Calculated properties

glassy InGaZnO4, O atom (bonded to 1 In, 1 Ga and 2 Zn; 3.05 Å from the defect) at interstitial H (charge -1; as H on metal; nearest metals Zn at 1.6 Å, In at 1.9 Å, Zn at 2.6 Å, Ga at 3.0 Å and In at 3.3 Å)
functional: HSE06 on r2SCAN geometries
remark: such values missed their lab check; a learned potential made the glass; usually not the lowest form at this charge
C_Q (e²qQ/h) of ¹⁷O: -1.30 MHz